Simulation summary

Within rev-vdW-DF2, the band of the N-C stretch of CH2 bonded to C and N (mixed with the N-C stretch of CH3 bonded to N; skeletal bend at Hf bonded to three N and Si; the higher in wavenumber of 2 such; 3 modes per cell) at the reacting site after the step Si-H* + Hf(NEtMe)4 → Si-Hf(NEtMe)3* + HNEtMe on H–Si(100)(2×1) with one Si–H bond per dimer atom (simulation cell of 1.2 nm²) (remark: the product may have lower forms) is found to have an average length of the bonds undergoing the stretching vibration of 1.458 Å.
Within rev-vdW-DF2, the band of the antisymmetric Si-O stretch of O bonded to two Si (one mode per cell) at the reacting site before the step O-SiH2I* + H2O → O-SiH2(OH)* + HI (earlier: SiH2I2 binds at O-H and loses I as HI) on SiO₂(101) (α-cristobalite, 4.9 single silanols/nm²) (simulation cell of 1.6 nm²) is found to have an average length of the bonds undergoing the stretching vibration of 1.624 Å.
Within GGA-PBEsol, the band of the Si-N stretch of NH2 bonded to Hf and Si (mixed with the motion of the slab's own bonds; one mode per cell) at the reacting site after the step N-H* + Hf(NEtMe)4 → N-Hf(NEtMe)3* + HNEtMe on β-Si₃N₄(0001) surface terminated with 6.0 NH₂ and 6.0 NH per nm² (simulation cell of 1.5 nm²) (remark: the product may have lower forms) is found to have an average length of the bonds undergoing the stretching vibration of 1.764 Å.
The band of the O-H stretch of hydrogen-bonded OH bonded to two Al (2 modes per cell) at the reacting site before the step O-H* + Hf(MeCp)2Me(OMe) → O-Hf(MeCp)2(OMe)* + CH4 on (0001)-oriented α-Al₂O₃ with a hydroxylated surface (15.3 bridging OH sites/nm²) (simulation cell of 1.4 nm²) was studied in GGA-PBEsol, where its average length of the bonds undergoing the stretching vibration equals 0.989 Å.
Within rev-vdW-DF2, the band of the antisymmetric Al-N stretch of N bonded to three Al and Si (mixed with the skeletal bend at Al bonded to four N; one mode per cell) at the reacting site after the step SiMe3(NMe2) → SiMe3* + NMe2* on bare AlN(10-10) (0.9 nm² cell) (remark: the product may have lower forms) is found to have an average length of the bonds undergoing the stretching vibration of 1.935 Å.
The band of the antisymmetric Hf-O stretch of OH bonded to two Hf (mixed with the skeletal bend at Hf bonded to seven O; one mode per cell) at the reacting site after the step O-H* + HfI4 → O-HfI3* + HI on hydroxylated (-111)-oriented monoclinic HfO₂ surface with 2.3 × 10¹⁴ terminal and 2.3 × 10¹⁴ bridging OH per cm² (simulation cell of 1.3 nm²) was studied in GGA-PBEsol (remark: the product may have lower forms), where its average length of the bonds undergoing the stretching vibration equals 2.096 Å.
The band of the Ru-O stretch of O bonded to Mo and Ru (one mode per cell) at the reacting site after the step MoO2Cl2 → MoOCl2* + O* on bare Ru(0001) surface (simulation cell of 1.0 nm²) was studied in rev-vdW-DF2 (remark: the product may have lower forms), where its average length of the bonds undergoing the stretching vibration equals 2.110 Å.
The band of the S-C stretch of CH2 bonded to C and S (mixed with the skeletal bend at CH2 bonded to C and S; one mode per cell) at the reacting site after the step EtSH → SEt* + H* (EtSH dissociates at a bond to H) on bare Co(0001) (0.8 nm² cell) was studied in rev-vdW-DF2 (remark: the product may have lower forms), where its average length of the bonds undergoing the stretching vibration equals 1.860 Å.
Within r2SCAN+rVV10, the band of the O-H stretch of hydrogen-bonded OH bonded to In and Zn (one mode per cell) on amorphous InGaZnO4 with 6.9 OH per nm² (1.2 nm² cell) (remark: one small patch, and a learned potential made the glass) is found to have an average length of the bonds undergoing the stretching vibration of 0.968 Å, a bond-projected interatomic force constant in Cartesian coordinates of 47.0 eV/Å² and a H···O hydrogen-bond length of 2.14 Å.
The band of the Ge-H stretch of GeH bonded to three Ge (9 modes per cell) on Ge(111) slab with a single H atom adsorbed on every top-layer atom (simulation cell of 1.2 nm²) was studied in r2SCAN+rVV10, where its average length of the bonds undergoing the stretching vibration equals 1.544 Å and its bond-projected interatomic force constant in Cartesian coordinates equals 14.9 eV/Å².
Within r2SCAN+rVV10, the band of the symmetric Hf-Cl stretch of Cl bonded to Hf (one mode per cell) at the reacting site after the step Si-H* + HfCl4 → Si-HfCl3* + HCl on H:Si₀.₅Ge₀.₅(100)-2×1 with both atoms of every dimer singly H-terminated (simulation cell of 1.2 nm²) (remark: one random arrangement of the alloy; the product may have lower forms) is found to have an average length of the bonds undergoing the stretching vibration of 2.306 Å and a bond-projected interatomic force constant in Cartesian coordinates of 15.9 eV/Å².